When rock-salt MgO with 2 B for Mg and 1 Mg vacancy in 16 formula units (lowest arrangement found, stress-free, space group Fmm2, pseudocubic axes a ≤ b ≤ c) is calculated with r2SCAN+rVV10 (remark: not checked against measurements; includes local shifts around the defects), the average a-axis polar displacement of magnesium atoms is 0.000 Å, the mean Mg polar displacement ⟨ub⟩ is 0.000 Å, the average polar shift of Mg in the c direction is 0.111 Å and the P_ionic from formal oxidation states is 32.2 μC/cm². When rock-salt MgO with 6 Be for Mg in 16 formula units (one quasi-random cell, stress-free, space group P1, pseudocubic axes a ≤ b ≤ c) is calculated with DFT (PBEsol) (remark: not checked against measurements; the rock-salt cell is probably only metastable; the rock-salt cell is far from its ideal form; includes local shifts around the defects), the average a-axis polar displacement of magnesium atoms is 0.003 Å, the mean Mg polar displacement ⟨ub⟩ is 0.055 Å, the average polar shift of Mg in the c direction is 0.072 Å and the P_ionic from formal oxidation states is 18.8 μC/cm².